First-principles data

Formula & Space group & System & Method & Remark & Result \\
\hline
CrMnFeGa & F-43m & neutral Cr vacancy, 32-atom cell, from the pure elements & DFT-PBEsol & doubtful & formation energy 2.4 eV \\
thortveitite-type Sc2Ge2O7 & - & Ir_{Ge} center, 1 in 6 & DFT-PBEsol & - & net spin moment of the cell 1 μB; largest spin moment on one atom 0.426 μB \\
V2Mo5(001) surface & C2/m & 13.6 Å film & DFT-PBEsol & - & density of states within about 0.2 eV of the Fermi level 0.696 states/eV per atom \\
Ti3B4(010) surface & Immm & 8.1 Å film & MS-B86bl & doubtful: it includes the strain energy of another functional's geometry & surface energy 3.7 J/m2 \\
Ni6ZnAl8 & R-3 & Cd substituting for Al (11-fold site), 1 in 16 & optB86b-vdW & - & density of states within about 0.4 eV of the Fermi level 0.353 states/eV per atom \\
Sr3AlO & Pm-3m & - & vdW-DF-cx & - & density of states within about 0.4 eV of the Fermi level 0.696 states/eV per atom; shear modulus (Hill average) 25.82 GPa; Young's modulus (Hill average) 64.52 GPa; elastic constant C11 65.29 GPa; elastic constant C12 31.71 GPa; elastic constant C44 34.45 GPa \\
HfTaGe(001) surface & P4/nmm & 14.8 Å film & r²SCAN+SOC & - & surface energy 2.2 J/m2 \\
HfPt4S4Se6 & C2/m & isolated sheet, 1 layer & DFT-r2SCAN & doubtful: it includes the strain energy of another functional's geometry & formation energy -0.7 eV/atom \\